First-principles data

When a free-standing (101) slab of polar orthorhombic (Pca21) Hf0.5Zr0.5O2 with 8 cation layers ([001] polar axis, Hf and Zr on alternating atomic planes, adsorption of 1 H2O per face plus transfer of 1 H⁺ from the positive to the negative face in each 37 Å² cell) is calculated with r2SCAN+rVV10 (remark: not checked against measurements; sensitive to the arrangement of H), the vacuum-level shift on going from the negatively to the positively polarised face is -0.29 eV and the shift in bulk-based ionization potential from the bare-slab value (averaged over both surfaces) is -0.23 eV.

We ran r2SCAN+rVV10 on a free-standing (101) slab of polar orthorhombic (Pca21) ZrO2 with 8 cation layers (polar axis c, in-plane lattice relaxed, with areas as cut, with 1 × (OH⁻ added on the positive face and H⁺ added on the negative face) per 37 Å² cell) (remark: not checked against measurements; sensitive to the arrangement of H) and found that its vacuum-level shift on going from the negatively to the positively polarised face is -0.09 eV.